HSE06 on r²SCAN geometries predicts that P63mc ZnO containing 1.2×10²¹ cm⁻³ of Re_Zn substitutional defects (2.78% of Zn sites) (periodic array of neutral dopants, undoped r2SCAN lattice, site symmetry 1, no SOC) (remark: not checked against measurements; another form is close in energy, and other methods may prefer it) has a theoretical centroid of the second-lowest majority-spin Re-d-derived gap state relative to E_VBM of 1.40 eV, a theoretical bottom of the second-lowest majority-spin Re d level in the gap (above the valence band edge) of 1.18 eV, a theoretical top of the second-lowest majority-spin Re d level in the gap (above the valence band edge) of 1.71 eV, a percentage occupation of the second-lowest majority-spin Re d-derived level in the band gap of 100 % and a share on Re of the second-lowest majority-spin Re d level in the gap of 56 %.